First-principles data

With r²SCAN-D4//ωB97X-D3(BJ), we obtain for the gas-phase ion-pair formation e⁻ + ScCl3(NHMe2) → ScCl3⁻ + HNMe2⁺ + e⁻ (remark: not checked against measurements) a thermochemical threshold energy at 0 K of 7.89 eV. With r²SCAN-D4//ωB97X-D3(BJ), we obtain for the gas-phase dissociative ionization e⁻ + TaO(NH2) → Ta(NH2) + O⁺ + 2 e⁻ (remark: not checked against measurements) a thermochemical threshold energy at 0 K of 21.83 eV. With PBE0-D3(BJ)//ωB97X-D3(BJ), we obtain for the gas-phase DI channel e⁻ + MgHCl → 2e⁻ + MgCl⁺ + H (remark: not checked against measurements) a thermochemical threshold energy at 0 K of 10.58 eV. With r²SCAN-D4//ωB97X-D3(BJ), we obtain for the formation of the H₂O⁺/AlH₃⁻ ion pair in electron collisions with free AlH₃(OH₂) molecules (remark: not checked against measurements) a thermochemical threshold energy at 0 K of 12.60 eV. With ωB97M-V//ωB97X-D3(BJ), we obtain for the gas-phase dissociative ionization e⁻ + SiMe2(NC4H8) → SiMe(NC4H8) + CH3⁺ + 2 e⁻ (ligand: pyrrolidino) (remark: not checked against measurements) a thermochemical threshold energy at 0 K of 11.68 eV. Calculations on the gas-phase DI channel e⁻ + GeBr₄ → 2e⁻ + GeBr₃⁺ + Br with B2GP-PLYP-D3(BJ)//ωB97X-D3(BJ) (remark: not checked against measurements) yield a thermochemical threshold energy at 0 K of 11.13 eV. Calculations on the gas-phase ion-pair formation e⁻ + FeCp(SiH3)(CO) → Fe(SiH3)(CO)⁺ + Cp⁻ + e⁻ with r²SCAN-D4//ωB97X-D3(BJ) (remark: not checked against measurements; a ground state's spin is unsure) yield a thermochemical threshold energy at 0 K of 9.47 eV. Calculations on the gas-phase dissociative ionization e⁻ + Zn(CH2tBu)Cl → Zn(CH2tBu) + Cl⁺ + 2 e⁻ with ωB97M-V//ωB97X-D3(BJ) (remark: not checked against measurements) yield a thermochemical threshold energy at 0 K of 17.68 eV. Calculations on the electron-induced loss of a singly charged chlorine cation from gas-phase TeCl(NCO) leaving neutral Te(NCO) and 2 free electrons with CCSD(T)//ωB97X-D3(BJ) (remark: not checked against measurements) yield a thermochemical threshold energy at 0 K of 15.44 eV. Calculations on the gas-phase ion-pair formation e⁻ + Rh(acac)(chd) → Rh(chd)⁺ + acac⁻ + e⁻ (acac: acetylacetonato, chd: 1,3-cyclohexadiene) with B2GP-PLYP-D3(BJ)//ωB97X-D3(BJ) (remark: not checked against measurements) yield a thermochemical threshold energy at 0 K of 7.64 eV. With ωB97M-V//ωB97X-D3(BJ), we obtain for the gas-phase dissociative electron attachment e⁻ + Sn(SiH3)3 → Sn(SiH3)2 + SiH3⁻ (remark: not checked against measurements) a thermochemical threshold energy at 0 K of 0.54 eV. With B2GP-PLYP-D3(BJ)//ωB97X-D3(BJ), we obtain for dissociative electron attachment to gas-phase IrO₂H₂ yielding H⁻ and IrO₂H (remark: not checked against measurements) a thermochemical threshold energy at 0 K of 1.07 eV. With r²SCAN-D4//ωB97X-D3(BJ), we obtain for the gas-phase ion-pair formation e⁻ + GeMe(NH2)2 → GeMe(NH2)⁺ + NH2⁻ + e⁻ (remark: not checked against measurements) a thermochemical threshold energy at 0 K of 9.42 eV. With B2GP-PLYP-D3(BJ)//ωB97X-D3(BJ), we obtain for the gas-phase dissociative ionization e⁻ + Co(CO)(NO) → Co(NO)⁺ + CO + 2 e⁻ (remark: not checked against measurements) a thermochemical threshold energy at 0 K of 8.94 eV. With CCSD(T)//ωB97X-D3(BJ), we obtain for the gas-phase electron-impact dissociative ionization TiCl(OH)₂ + e⁻ → OH⁺ + TiCl(OH) + 2e⁻ (remark: not checked against measurements) a thermochemical threshold energy at 0 K of 18.12 eV. With CCSD(T)//ωB97X-D3(BJ), we obtain for the gas-phase dissociative electron attachment e⁻ + AlEtCl → AlEt + Cl⁻ (remark: not checked against measurements) a thermochemical threshold energy at 0 K of 0.08 eV. With PBE0-D3(BJ)//ωB97X-D3(BJ), we obtain for the gas-phase dissociative electron attachment e⁻ + MoCl(CO)4 → MoCl(CO)3⁻ + CO (remark: not checked against measurements) a thermochemical threshold energy at 0 K of -2.32 eV. With CCSD(T)//ωB97X-D3(BJ), we obtain for the reaction GeH(NH₂)(g) + e⁻ → Ge(NH₂)⁺(g) + H⁻(g) + e⁻ (remark: not checked against measurements) a thermochemical threshold energy at 0 K of 9.07 eV. Calculations on the gas-phase dissociative electron attachment e⁻ + InMe(OH) → InMe⁻ + OH with ωB97M-V//ωB97X-D3(BJ) (remark: not checked against measurements) yield a thermochemical threshold energy at 0 K of 2.34 eV. With PBE0-D3(BJ)//ωB97X-D3(BJ), we obtain for the gas-phase dissociative ionization e⁻ + Ga(MeCp) → Ga + MeCp⁺ + 2 e⁻ (remark: not checked against measurements; a ground state's spin is unsure) a thermochemical threshold energy at 0 K of 11.38 eV. Calculations on the gas-phase dissociative electron attachment e⁻ + AlCpH2 → AlCpH⁻ (rearranged) + H with ωB97M-V//ωB97X-D3(BJ) (remark: not checked against measurements) yield a thermochemical threshold energy at 0 K of 2.19 eV. With CCSD(T)//ωB97X-D3(BJ), we obtain for the gas-phase ion-pair formation e⁻ + SnMeEt → SnMe⁺ + C2H5⁻ + e⁻ (remark: not checked against measurements) a thermochemical threshold energy at 0 K of 9.20 eV. Calculations on the gas-phase ion-pair formation e⁻ + ZnMe(GeH3) → ZnMe⁺ + GeH3⁻ + e⁻ with r²SCAN-D4//ωB97X-D3(BJ) (remark: not checked against measurements) yield a thermochemical threshold energy at 0 K of 8.67 eV. Calculations on the electron-induced loss of a singly charged bromine cation from gas-phase PtBr(CO)₂ leaving neutral Pt(CO)₂ and 2 free electrons with ωB97M-V//ωB97X-D3(BJ) (remark: not checked against measurements) yield a thermochemical threshold energy at 0 K of 13.32 eV.